Simulation summary

* Au₂In₂Pd (space group No. 164): mBEEF mean atomic volume 20.1 Å³ per atom
* Zn2GaAl (space group C2/m), at 16 GPa: LDA lowest q = 0 optical phonon frequency ν_opt (minus sign if imaginary) 92.65 cm⁻¹
* Cu₄OS₃ (space group No. 121), 5 GPa: PET-MAD-S 1.6 (machine-learned potential) lowest q = 0 optical phonon frequency ν_opt (minus sign if imaginary) 100.0 cm⁻¹
* Ba₂LaO₆Zr (space group No. 12), 12 GPa: r2SCAN (remark: without LO-TO splitting) highest optical phonon frequency at Γ 750 cm⁻¹
* LaNa₂Te₄Y (space group No. 10): r2SCAN ε(0) 14.3
* Rh4NiIrAl6 (space group I4/mmm): PBEsol elastic stiffness constant C33 298.8 GPa, elastic stiffness constant C44 120.0 GPa, VRH Poisson's ratio 0.316, speed of sound (longitudinal, polycrystalline) 6.109 km s⁻¹, vt (polycrystal) 3.167 km s⁻¹, θD from elastic constants 448.8 K
* Na2SrSnTe4 (space group I-42m): HSE06 computed minimum direct band gap 1.160 eV
* H₆K₂NaRh (space group No. 164): HSE06 elastic stiffness constant C44 4.96 GPa, VRH Poisson's ratio 0.221, speed of sound (longitudinal, polycrystalline) 3.632 km s⁻¹, vt (polycrystal) 2.173 km s⁻¹, θD from elastic constants 279.7 K
* Be₄HgSe₂Te₃ (space group No. 160): HSE06 computed minimum direct band gap 0.963 eV, directional harmonic mean hole mass ⟨1/mh*⟩⁻¹ 0.358 mₑ
* Al₄AsNP₂ (space group No. 38): PET-OMAD-S (machine-learned potential) (remark: without LO-TO splitting) highest optical phonon frequency at Γ 549 cm⁻¹
* GaSe₄Ta (space group No. 13): r2SCAN vt (polycrystal) 1.867 km s⁻¹, θD from elastic constants 209.9 K
* AuIn₄Ni (space group No. 123): rSCAN (remark: doubtful) average DOS within approximately ±0.4 eV of the Fermi level 0.392 states/eV per atom
* HfO₅Sc₂ (space group No. 15), with the lattice vectors of Lu₂HfO₅: PBEsol lowest q = 0 optical phonon frequency ν_opt (minus sign if imaginary) 86.83 cm⁻¹, mean electronic dielectric constant ε∞ 4.644, long-wavelength index of refraction (isotropic average) 2.155
* ClI₃Ti (space group No. 186): optB88-vdW computed band gap 1.57 eV
* CuBC₄N₄ (copper(I) tetracyanoborate) (space group No. 215), uniaxial strain ∥ [001]: -3%: HSE06 computed band gap 4.77 eV
* MoRu₂Ti₃ (space group No. 123): PBEsol elastic stiffness constant C33 368.4 GPa, elastic stiffness constant C44 79.07 GPa, direction-averaged Drude plasma frequency 5.570 eV, ωp (basal plane) 5.886 eV, Drude plasma energy ħω_p along the c axis 4.876 eV, bulk resistivity × MFP, directional mean 9.080 10⁻¹⁶ Ω m²
* Al₃Ga₃InP₄Sb₃ (space group No. 8), (001) plane strained biaxially by +3%: SevenNet-0+D3(BJ) (machine-learned potential) (remark: without LO-TO splitting) highest optical phonon frequency at Γ 403 cm⁻¹
* CaGe₆Pt₂Sr (space group No. 38): PBEsol lowest q = 0 optical phonon frequency ν_opt (minus sign if imaginary) 74.60 cm⁻¹
* CaC₄O₄ (calcium squarate) (space group No. 141): r2SCAN+D3(BJ) mean atomic volume 13.4 Å³ per atom
* Ga₂Hf₃N₂Nb (space group No. 156): PBEsol bulk elastic modulus 175 GPa
* PtTa₄ (space group No. 69): PBEsol mean atomic volume 17.1 Å³ per atom
* IrTa₃ (space group No. 223): MS2 mean atomic volume 16.7 Å³ per atom
* montroydite (HgO) (space group Pnma), +3.38% shear strain between [100] and [001]: HSE12 computed minimum direct band gap 3.454 eV
* PbSeSn₄Te₄ (space group No. 107): r2SCAN lowest q = 0 optical phonon frequency ν_opt (minus sign if imaginary) -78.61 cm⁻¹